Calculated properties

Compound, Symmetry, Method, Theoretical band-gap energy [eV]
amarantite Fe2O(SO4)2·7H2O, -, HSE06, 3.9
orthorhombic Co2O6PaTl, Cmcm, HSE06, 3.3
orthorhombic MgNa2Se2, Ibam, HSE06, 3.1
TlAgMoO5, C2/c, HSE06, 2.4